C10H9BrO3 [P21] was studied in r²SCAN+rVV10, where its shortest C–H distance equals 1.08 angstrom, its shortest C–O distance equals 1.20 angstrom, its shortest C–C bond length equals 1.38 angstrom and its shortest C–Br distance equals 1.90 angstrom. monoclinic NbCeO4Cl [C2/m] was studied in r2SCAN, where its shortest Nb–O distance equals 1.82 angstrom, its shortest Ce–O distance equals 2.21 angstrom and its shortest Ce–Cl distance equals 2.84 angstrom. Within r2SCAN, tetragonal Ni14MnMo [P4/mmm] is found to have a shortest Ni–Ni bond length of 2.46 angstrom, a shortest Mn–Ni distance of 2.50 angstrom and a shortest Mo–Ni distance of 2.50 angstrom. Within r2SCAN, orthorhombic Zn6Pt5 [Immm] is found to have a shortest Pt–Zn distance of 2.58 angstrom. Within r²SCAN+rVV10, monoclinic TiTl2I4Cl2 [C2/m] is found to have a shortest Ti–Cl distance of 2.28 angstrom, a shortest Ti–I distance of 2.78 angstrom and a shortest Tl–Cl distance of 3.35 angstrom. Within r2SCAN, monoclinic HfY2Na2S6 [C2/m] is found to have a shortest Hf–S distance of 2.56 angstrom, a shortest Y–S distance of 2.72 angstrom and a shortest Na–S distance of 2.88 angstrom. CeHg2I8 [C2/m] was studied in r²SCAN+rVV10, where its shortest Hg–I distance equals 2.67 angstrom and its shortest Ce–I distance equals 3.04 angstrom. Within r2SCAN, tetragonal CoFeLaP2 [I-4m2] is found to have a shortest Co–P distance of 2.19 angstrom, a shortest Fe–P distance of 2.19 angstrom and a shortest La–P distance of 3.14 angstrom. monoclinic C17H15BrOS [P21] was studied in r²SCAN+rVV10, where its shortest C–H distance equals 1.08 angstrom, its shortest C–O distance equals 1.37 angstrom, its shortest C–C bond length equals 1.38 angstrom, its shortest C–S distance equals 1.75 angstrom and its shortest C–Br distance equals 1.90 angstrom. Within r²SCAN+U, V4O5F7 [P1] is found to have a shortest V–O distance of 1.63 angstrom and a shortest V–F distance of 1.90 angstrom. Within r2SCAN, orthorhombic Al2NiCa [Cmcm] is found to have a shortest Ni–Al distance of 2.45 angstrom and a shortest Ca–Ni distance of 2.83 angstrom. Within r²SCAN+U, rhombohedral SnMn3O8 [R-3m] is found to have a shortest Mn–O distance of 1.91 angstrom and a shortest Sn–O distance of 2.08 angstrom.